According to r2SCAN+rVV10, GeHfO8Ti2 [Pmmm] has a mean atomic volume of 10.7 Å³ per atom.
According to GGA-PBEsol, ordered Ga2Si0.5Ge1.5O7 [R-3m] has a hole conductivity effective mass (directional harmonic mean) of 1.255 m₀, a VRH shear modulus G of 48.02 GPa, a Young's modulus (Voigt–Reuss–Hill average) of 134.2 GPa, an elastic modulus C11 of 284.3 GPa and an elastic modulus C12 of 134.8 GPa.
At the GGA-PBEsol level, LiNiPbSc [F-43m] shows a mean atomic volume of 15.9 Å³ per atom.
According to rVV10, Hg2Ga2S3Se [Cm] (on the lattice of In2Ga2S3Se) has a lowest q = 0 optical phonon frequency ν_opt (minus sign if imaginary) of 25.82 cm-1.
At the DFT-LDA level, K2Mg2O7Si2 [P-31m] shows a lowest q = 0 optical phonon frequency ν_opt (minus sign if imaginary) of 136.3 cm-1.
At the r2SCAN meta-GGA level, Al2RuZr [F-43m] shows a hole conductivity effective mass (directional harmonic mean) of 0.451 m₀, a VRH shear modulus G of 47.39 GPa, a Young's modulus (Voigt–Reuss–Hill average) of 129.4 GPa, an elastic modulus C11 of 179.9 GPa and an elastic modulus C12 of 149.9 GPa.
According to mBJ, Ge4HfN8Si [R3m] has a CBM effective mass of 0.26 m₀.
At the r2SCAN+SOC level, Ti2Nb2N3 [I4/mmm] (on the lattice of Ti2Mo2N3) shows a DOS near EF (about ±0.2 eV) of 0.446 states/eV per atom.
According to GGA-PBEsol, V2MoN3 [R32] has a lowest q = 0 optical phonon frequency ν_opt (minus sign if imaginary) of 323.4 cm-1.
At the r2SCAN+SOC level, NScZr [P-6m2] (-1.5% (11-20) biaxial strain) shows a mean atomic volume of 15.5 Å³ per atom.
At the r2SCAN meta-GGA level, AlGaS3 [Cc] shows a mean high-frequency relative permittivity of 4.978 and a long-wavelength index of refraction (isotropic average) of 2.231.
At the GGA-PBEsol level, N3NbTi2 [Immm] shows a polycrystalline longitudinal sound velocity of 9.231 km/s, a vt (polycrystal) of 5.320 km/s and a Debye temperature from elastic constants of 824.3 K.